Simulation summary

With HISS+SOC, we obtain for tetragonal Pt5ScSb (space group P4/mmm) (uniaxially strained by +3.6% along [100]) a D(E) averaged from about 0.2 eV below to about 0.2 eV above EF of 0.098 states/eV per atom, a strain energy of 11.75 meV atom⁻¹ and a uniaxial stress (tension positive) of 6.418 GPa. With PBEsol, we obtain for rhombohedral Zn2IrMgO6 (space group R3) a D(E) averaged from about 0.2 eV below to about 0.2 eV above EF of 0.618 states/eV per atom. Calculations on tetragonal Mn3SiTe4 (space group I-42m) with PBEsol (remark: not the ground state) yield a D(E) averaged from about 0.2 eV below to about 0.2 eV above EF of 0.718 states/eV per atom, a spin polarization near the Fermi level of -94.13 % and a maximum spin magnetic moment on a single atom of 3.960 Bohr magnetons. Calculations on TiAgAl3 (space group P3m1) with PBEsol yield a D(E) averaged from about 0.2 eV below to about 0.2 eV above EF of 0.636 states/eV per atom. With LDA, we obtain for tetragonal Pt2PdFe2Mn (space group P4mm) (remark: not the ground state) a D(E) averaged from about 0.2 eV below to about 0.2 eV above EF of 0.805 states/eV per atom, a spin polarization near the Fermi level of -42.84 % and a maximum spin magnetic moment on a single atom of 3.565 Bohr magnetons. Calculations on orthorhombic Al3Ni3RuTi (space group Amm2) with r²SCAN+rVV10 yield a D(E) averaged from about 0.2 eV below to about 0.2 eV above EF of 0.601 states/eV per atom. With AM05, we obtain for rhombohedral HgMn2C (space group R-3m) a D(E) averaged from about 0.2 eV below to about 0.2 eV above EF of 0.549 states/eV per atom, a ⟨vF⟩ of 2.871 10⁵ m/s, a spin polarization near the Fermi level of -45.81 % and a maximum spin magnetic moment on a single atom of 2.400 Bohr magnetons. With HSE06, we obtain for Zr2AlO (space group P63/mmc) (on the lattice of Ti2AlO) a D(E) averaged from about 0.2 eV below to about 0.2 eV above EF of 0.339 states/eV per atom, a VRH shear modulus G of 144.6 GPa, a modulus of elasticity (Hill average) of 380.6 GPa, a stiffness matrix element C11 of 476.2 GPa, a stiffness matrix element C12 of 228.4 GPa and a stiffness matrix element C13 of 301.9 GPa. With PBEsol, we obtain for rhombohedral GaTiBr6 (space group R-3) a D(E) averaged from about 0.2 eV below to about 0.2 eV above EF of 0.308 states/eV per atom, a VRH shear modulus G of 19.96 GPa, a modulus of elasticity (Hill average) of 47.71 GPa, a stiffness matrix element C11 of 45.92 GPa, a stiffness matrix element C12 of 7.79 GPa and a stiffness matrix element C13 of 17.89 GPa. With AM05, we obtain for Zr6FeSb2 (space group P-62m) a D(E) averaged from about 0.2 eV below to about 0.2 eV above EF of 1.048 states/eV per atom. Calculations on tetragonal Al4Ru5Nb (space group P4/mmm) with PBEsol yield a D(E) averaged from about 0.2 eV below to about 0.2 eV above EF of 0.620 states/eV per atom. With HSE12, we obtain for CuNb2Sb3 (space group P-4m2) a D(E) averaged from about 0.2 eV below to about 0.2 eV above EF of 0.394 states/eV per atom, a VRH shear modulus G of 84.83 GPa, a modulus of elasticity (Hill average) of 210.9 GPa, a stiffness matrix element C11 of 205.7 GPa, a stiffness matrix element C12 of 109.6 GPa and a stiffness matrix element C13 of 85.89 GPa. Calculations on rhombohedral Al4PtRu3 (space group R-3m) (under biaxial strain of +0.75% in the (0001) plane) with MVS (remark: doubtful: the average over energy may be far from the value at the Fermi level itself, and can even change the other way) yield a D(E) averaged from about 0.2 eV below to about 0.2 eV above EF of 0.322 states/eV per atom. Calculations on SrRuAl2 (space group Cmcm) with r²SCAN yield a D(E) averaged from about 0.2 eV below to about 0.2 eV above EF of 0.696 states/eV per atom. With GFN1-xTB (tight binding), we obtain for monoclinic Nb2Se3 (space group P21/m) (shear strain of +3% between the [001] and [010] directions) a D(E) averaged from about 0.2 eV below to about 0.2 eV above EF of 0.994 states/eV per atom, a strain energy of 1.746 meV atom⁻¹ and a shear component of the stress tensor of 1.030 GPa. With OFR2, we obtain for tetragonal CuBa2F6 (space group I4/mmm) a D(E) averaged from about 0.2 eV below to about 0.2 eV above EF of 0.093 states/eV per atom, a spin polarization near the Fermi level of -99.98 % and a maximum spin magnetic moment on a single atom of 0.718 Bohr magnetons. Calculations on rhombohedral In2Li3 (space group R-3m) (under biaxial strain of -0.5% in the (0001) plane) with LAK yield a D(E) averaged from about 0.2 eV below to about 0.2 eV above EF of 0.189 states/eV per atom. Calculations on hexagonal IrZr6Sb2 (space group P-62m) with PBEsol yield a D(E) averaged from about 0.2 eV below to about 0.2 eV above EF of 0.764 states/eV per atom. With LDA, we obtain for Rh2Cd3 (space group P-3m1) a D(E) averaged from about 0.2 eV below to about 0.2 eV above EF of 0.407 states/eV per atom. With PBEsol, we obtain for La4AsSe3 (space group R-3m) (remark: doubtful: the k-mesh, or the interpolation on it, may be too coarse) a D(E) averaged from about 0.2 eV below to about 0.2 eV above EF of 0.462 states/eV per atom. With rev-vdW-DF2, we obtain for hexagonal vanadium(IV) telluride (VTe2) (space group P-6m2) (ferromagnetic configuration) a D(E) averaged from about 0.2 eV below to about 0.2 eV above EF of 0.398 states/eV per atom, a spin polarization near the Fermi level of -28.55 % and a maximum spin magnetic moment on a single atom of 0.912 Bohr magnetons. Calculations on hexagonal scandium disilicide (ScSi2) (space group P6/mmm) with r²SCAN-L yield a D(E) averaged from about 0.2 eV below to about 0.2 eV above EF of 0.615 states/eV per atom, a ⟨vF⟩ of 6.039 10⁵ m/s and a relative energy vs. the Cmcm polymorph of 146.8 meV atom⁻¹. With HSEsol, we obtain for TaNbNi (space group Fmmm) a D(E) averaged from about 0.2 eV below to about 0.2 eV above EF of 0.808 states/eV per atom. Calculations on monoclinic FeVTa4 (space group C2/m) with HSE06 yield a D(E) averaged from about 0.2 eV below to about 0.2 eV above EF of 0.617 states/eV per atom, a spin polarization near the Fermi level of -45.50 % and a maximum spin magnetic moment on a single atom of 2.499 Bohr magnetons.